Computed values

We ran r2SCAN+SOC on a neutral In vacancy (V_{In}) (next to 4 In and 8 Sc) in Sc2In3 in P4/m, No. 83 (supercell size: 30 atoms) and found that its density of states N(E) averaged over approximately E_F ± 0.4 eV is 0.699 states/eV per atom.
We ran DFT-PBEsol on a neutral Sc vacancy (site 1 of 2) in Sc3Hf2ZrN6 in C2/m (36-atom cell) and found that its density of states N(E) averaged over approximately E_F ± 0.4 eV is 0.199 states/eV per atom.
When substitutional Zr on the Ta site (Zr_{Ta}) (next to 12 Co and 4 Ta) in Ta3NbCo8 in P-4m2, No. 115 (1-in-6 replacement) is calculated with DFT (LDA), the density of states N(E) averaged over approximately E_F ± 0.4 eV is 1.534 states/eV per atom, the near-E_F spin polarization is -6.03 %, the net spin magnetization integrated over the cell is 3.269 Bohr magnetons and the maximum local spin moment is 0.229 Bohr magnetons.
We ran optB88-vdW on Ca2ScPt7P3 in I-4m2, No. 119 and found that its density of states N(E) averaged over approximately E_F ± 0.4 eV is 0.327 states/eV per atom.
We ran DFT (LDA) on a neutral interstitial N atom (N_{i}) in MgHfPtZn in F-43m, No. 216 (supercell size: 32 atoms) and found that its density of states N(E) averaged over approximately E_F ± 0.4 eV is 0.360 states/eV per atom.
When a neutral Si vacancy (V_{Si}) (next to 1 Mo, 2 Ru and 6 Zr) in Zr3MoRu2Si3 in Cm, No. 8 (supercell size: 27 atoms) is calculated with MVS, the density of states N(E) averaged over approximately E_F ± 0.4 eV is 0.522 states/eV per atom.
We ran DFT (LDA) on TaPt2S5Te in Cm, No. 8 and found that its density of states N(E) averaged over approximately E_F ± 0.4 eV is 0.291 states/eV per atom.
When CaMg2Ag4 in I4/mmm, No. 139 is calculated with MS-B86bl, the density of states N(E) averaged over approximately E_F ± 0.4 eV is 0.356 states/eV per atom.
We ran hybrid DFT (HSE06) on substitutional Mg on the Cu site (Mg_{Cu}) in CaCuO2 in P4/mmm, No. 123 (Mg doping level: 25%) and found that its density of states N(E) averaged over approximately E_F ± 0.4 eV is 0.132 states/eV per atom.
We ran DFT (LDA) on substitutional In on the Si site (In_{Si}) in Zr3GeSi in C2/m, No. 12 (1-in-6 replacement) and found that its density of states N(E) averaged over approximately E_F ± 0.4 eV is 0.742 states/eV per atom.
When a neutral Pt-on-Zn antisite (Pt_{Zn}) (12-fold site) in Pt5Zn6 in Immm, No. 71 (supercell size: 33 atoms) is calculated with optB88-vdW, the density of states N(E) averaged over approximately E_F ± 0.4 eV is 0.282 states/eV per atom.
We ran DFT-PBEsol on a neutral Hf vacancy (V_{Hf}) (site 1 of 3) in Hf6C5 in R-3m, No. 166 (supercell size: 33 atoms) and found that its density of states N(E) averaged over approximately E_F ± 0.4 eV is 0.349 states/eV per atom.
When a neutral Ti vacancy (V_{Ti}) in TiAgCu4 in F-43m, No. 216 (supercell size: 24 atoms) is calculated with r2SCAN+SOC, the density of states N(E) averaged over approximately E_F ± 0.4 eV is 0.581 states/eV per atom.
When substitutional La on the Sr site (La_{Sr}) in Sr2Cu3InSn4 in C222, No. 21 (1-in-6 replacement) is calculated with DFT (r2SCAN), the density of states N(E) averaged over approximately E_F ± 0.4 eV is 0.290 states/eV per atom.
When RuAl6 in Cmcm, No. 63 is calculated with AM05, the density of states N(E) averaged over approximately E_F ± 0.4 eV is 0.279 states/eV per atom.
We ran DFT (LDA) on substitutional Mn on the Ti site (Mn_{Ti}) (12-fold site) in Ti5Te4 in I4/m, No. 87 (Mn doping level: 20%) and found that its density of states N(E) averaged over approximately E_F ± 0.4 eV is 0.781 states/eV per atom, its near-E_F spin polarization is 10.97 %, its net spin magnetization integrated over the cell is 1.384 Bohr magnetons and its maximum local spin moment is 1.712 Bohr magnetons.
When a neutral Au self-interstitial (Au_{i}) in Au3Ag7Zn in P3, No. 143 (supercell size: 33 atoms) is calculated with mBEEF (remark: doubtful), the density of states N(E) averaged over approximately E_F ± 0.4 eV is 0.246 states/eV per atom.
We ran HSEsol on substitutional Bi on the Cu site (Bi_{Cu}) in CuO in P42/mmc, No. 131 (1-in-16 replacement) and found that its density of states N(E) averaged over approximately E_F ± 0.4 eV is 0.353 states/eV per atom.
When a neutral Pd-on-Nb antisite in TiNbPdZn in P4mm (32-atom cell) is calculated with DFT-PBEsol (remark: doubtful: the average over energy may be far from the value at the Fermi level itself, and can even change the other way), the density of states N(E) averaged over approximately E_F ± 0.4 eV is 0.796 states/eV per atom.
When Pd5ZnP in P4/mmm, No. 123 is calculated with DFT-PBEsol, the density of states N(E) averaged over approximately E_F ± 0.4 eV is 0.478 states/eV per atom.
We ran DFT-PBEsol on substitutional Si on the Ge site (Si_{Ge}) (8-fold site) in Sr5Ge3 in I4/mcm, No. 140 (1-in-12 replacement) (remark: doubtful: it relaxed to a cell whose proportions differ from the given one's by over 8%) and found that its density of states N(E) averaged over approximately E_F ± 0.4 eV is 0.508 states/eV per atom.
We ran DFT (r2SCAN) on a neutral Au-on-Sn antisite (site 1 of 3) in Ba2Au3Sn4As in P-4m2 (30-atom cell) and found that its density of states N(E) averaged over approximately E_F ± 0.4 eV is 0.419 states/eV per atom.
We ran DFT (r2SCAN) on a neutral W vacancy in Ta5WAl2C4 in P-3m1 (48-atom cell) and found that its density of states N(E) averaged over approximately E_F ± 0.4 eV is 0.245 states/eV per atom.
When substitutional Mn on the Ru site (Mn_{Ru}) in LaRuIrB2 in I-4m2, No. 119 (Mn doping level: 20%) is calculated with MN15-L, the density of states N(E) averaged over approximately E_F ± 0.4 eV is 0.430 states/eV per atom.